crystal; system; theory; remark; result
bare monoclinic-phase HfO2 (-111) substrate; "C atom (in C3H5O2; bonded to 2 O and C) of reacted EtCOOH (split into C3H5O2 (on Hf) and H (on O)), at a coverage of 0.76/nm²"; HSE06 ΔSCF on r2SCAN+rVV10 geometries; "not checked against measurements; other products may be lower; less sure, as electrons probably drifted into a level that the hole pulls down"; C 1s binding energy shift referenced to gas-phase C2H5COOH (C bonded to 2 O and C) -1.05 eV
a-InGaZnO4 (6.9 OH/nm²); "C atom (in C8H19N2Ta; bonded to 3 H and C; one of 5 alike) of the adsorbed product of the step O-H* + O-Ta(NtBu)(NEt2)2* → (O)2Ta(NtBu)(NEt2)* + HNEt2 (earlier: Ta(NtBu)(NEt2)3 binds at O-H and loses NEt2 as HNEt2), at a coverage of 0.86/nm²"; PBEsol ΔSCF on r2SCAN+rVV10 geometries; "not checked against measurements; one small patch, and a learned potential made the glass; the surface is metastable, as it has a lower form; the product may have lower forms"; core-level C 1s binding-energy shift (relative to C bonded to 3 H and C in gaseous Ta(NtBu)(NEt2)3, C-C 1.53 Å) -0.85 eV
(101) face of alpha-cristobalite SiO2 carrying 4.9 hydroxyls per square nanometre as single silanols; "C atom (bonded to 3 H and C; one of 8 alike) of intact adsorbed Zr(OiPr)4, at a coverage of 0.61/nm²"; r2SCAN ΔSCF on r2SCAN+rVV10 geometries; "not checked against measurements; at best metastable, as a reacted form is lower"; "core-level C 1s binding-energy shift (relative to C bonded to 3 H and C in gaseous Zr(OiPr)4) -0.14 eV; initial-state part of the C 1s shift (relative to C bonded to 3 H and C in gaseous Zr(OiPr)4) 0.32 eV; final-state (screening) part of the C 1s shift (relative to C bonded to 3 H and C in gaseous Zr(OiPr)4) -0.46 eV"
hydroxylated (0001) surface of wurtzite ZnO with 5.6 bridging OH groups per nm²; C atom (bonded to H and 2 O, and to O of the surface) of intact adsorbed HCOOH, at a coverage of 0.92/nm²; r2SCAN ΔSCF on r2SCAN+rVV10 geometries; "not checked against measurements; the slab has an unscreened polarization field; at best metastable, as a reacted form is lower; a bond of the surface opens"; "shift in carbon 1s binding energy from that of carbon bonded to H and 2 O in HCOOH vapour -3.37 eV; initial-state contribution to the C 1s XPS shift relative to C bonded to H and 2 O in the isolated HCOOH molecule -1.14 eV; screening contribution to the C 1s CLS with respect to C bonded to H and 2 O in HCOOH(g) -2.23 eV"
amorphous Si3N4 with 4.3 NH2 and 4.3 NH per nm²; "C atom (in C11H20O2; bonded to 3 H and C; one of 6 alike) of reacted 2,2,6,6-tetramethyl-3,5-heptanedione (enol) (inserted into a surface Si-N bond), coverage 0.43 per nm²"; r2SCAN ΔSCF on r2SCAN+rVV10 geometries; "not checked against measurements; one small patch, and a learned potential made the glass; the surface is metastable, as it has a lower form; other products may be lower"; "core-level C 1s binding-energy shift (relative to C bonded to 3 H and C in gaseous Hthd, a mean over 6 such atoms) -1.75 eV; initial-state part of the C 1s shift (relative to C bonded to 3 H and C in gaseous Hthd, a mean over 6 such atoms) -0.60 eV; final-state (screening) part of the C 1s shift (relative to C bonded to 3 H and C in gaseous Hthd, a mean over 6 such atoms) -1.15 eV"
clean GaN(10-10); "C atom (bonded to H and 2 C; one of 5 alike) of intact adsorbed aniline, at a coverage of 1.01/nm²"; PBEsol ΔSCF on r2SCAN+rVV10 geometries; not checked against measurements; ΔE_B C 1s vs. gas-phase aniline C bonded to H and 2 C, mean over 5 such atoms 0.23 eV
bare Si(100), with buckled dimers (p(2×2)); "C atom (bonded to H and 2 C; one of 3 alike) of intact adsorbed aniline, coverage 0.85 per nm²"; r2SCAN ΔSCF on r2SCAN+rVV10 geometries; "not checked against measurements; less sure, as electrons probably drifted into a level that the hole pulls down"; "ΔE_B C 1s vs. gas-phase aniline C bonded to H and 2 C, mean over 3 such atoms -0.30 eV; final-state (screening) part of the C 1s shift (relative to C bonded to H and 2 C in gaseous aniline, a mean over 3 such atoms) -1.83 eV"
H/Ru(0001) (1 ML, fcc hollow); "C atom (bonded to N and 3 C; one of 2 alike) of intact adsorbed SiH2(NHtBu)2, at a coverage of 0.63/nm²"; RPBE ΔSCF on r2SCAN+rVV10 geometries; "not checked against measurements; at best metastable, as a reacted form is lower; a charge-transfer final state, so the main line may lie higher"; core-level C 1s binding-energy shift (relative to C bonded to N and 3 C in gaseous SiH2(NHtBu)2, after adding the adsorbate-free surface's work function) -0.47 eV
a-Al2O3 (7.2 OH/nm²); "C atom (bonded to 3 H and N; one of 6 alike) of intact adsorbed ZrCp(NMe2)3, at a coverage of 0.45/nm²"; HSE06 ΔSCF on r2SCAN+rVV10 geometries; "not checked against measurements; one small patch, and a learned potential made the glass; the surface is metastable, as it has a lower form; at best metastable, as a reacted form is lower; a bond of the surface opens"; C 1s core-level shift relative to C bonded to 3 H and N in gas-phase ZrCp(NMe2)3 0.04 eV
bare TiN(100); "C atom (bonded to H and 2 C; one of 4 alike) of intact adsorbed benzotriazole, coverage 0.86 per nm²"; RPBE ΔSCF on r2SCAN+rVV10 geometries; not checked against measurements; core-level C 1s binding-energy shift (relative to C bonded to H and 2 C in gaseous benzotriazole, a mean over 4 such atoms, after adding the adsorbate-free surface's work function) -3.38 eV
bare Cu(111); "C atom (bonded to H and 2 C; one of 5 alike) of intact adsorbed PhSH, coverage 1.14 per nm²"; PBEsol ΔSCF on r2SCAN+rVV10 geometries; not checked against measurements; core-level C 1s binding-energy shift (relative to C bonded to H and 2 C in gaseous PhSH, a mean over 5 such atoms, after adding the adsorbate-free surface's work function) -0.89 eV
clean GaAs(110); "C atom (in C2H6N; bonded to 3 H and N; one of 2 alike) of the adsorbed product of the step Hf(NMe2)4 → Hf(NMe2)3* + NMe2*, at a coverage of 0.74/nm²"; PBEsol ΔSCF on r2SCAN+rVV10 geometries; "not checked against measurements; the product may have lower forms"; core-level C 1s binding-energy shift relative to C bonded to 3 H and N in gaseous Hf(NMe2)4, a mean over 8 such atoms -0.88 eV
bare monoclinic-phase ZrO2 (-111) substrate; "C atom (bonded to 3 H and C; one of 4 alike) of intact adsorbed SiH3(NiPr2), at a coverage of 0.75/nm²"; PBEsol ΔSCF on r2SCAN+rVV10 geometries; not checked against measurements; BE(C 1s) − BE(C 1s, C bonded to 3 H and C in SiH3(NiPr2) gas) -0.81 eV